When Ba4RhAsCl2 [No. 10] is calculated with WC, the calculated energy gap is 0.85 eV. When InGa3N4 [Pmm2] is calculated with r²SCAN, the lowest q = 0 optical phonon frequency ν_opt (minus sign if imaginary) is 113.5 cm^-1. We ran PET-OMat-S+D3(BJ) (machine-learned potential) on BaCdPH [P63mc] and found that its elastic stiffness c44 is 35.35 GPa, its ν (Hill average) is 0.235, its polycrystalline P-wave velocity is 4.141 km/s, its aggregate shear-wave velocity V_S is 2.438 km/s and its Debye temperature from elastic wave velocities is 284.0 K. When MgMnNi4Au2N2 [No. 139] is calculated with HISS (remark: not the ground state), the DOS within ~0.2 eV of E_F is 0.151 states/eV per atom, the spin polarization P close to the Fermi level is -23.01 % and the largest single-site spin moment (m_max) is 3.604 μ_B. We ran sX-LDA on aluminum sulfide (AlS) [No. 194] and found that its V/N is 21.1 Å^3/atom. When NaTlCdS2 [C2/m] is calculated with HLE16, the reciprocal of the direction-averaged inverse hole effective mass is 0.725 m₀. We ran LDA on Li2ZnScInSe4S [No. 8] (remark: doubtful: it includes the strain energy of another functional's geometry) and found that its formation energy is -1.06 eV/atom. We ran PBEsol+DMFT on the Pt-Rh compound Pt3Rh [No. 187] and found that its maximum PM-phase persistent d-shell moment is 0.284 μ_B, its highest instantaneous on-site magnetic moment of the d electrons is 1.323 μ_B and its quasiparticle mass enhancement is 1.118.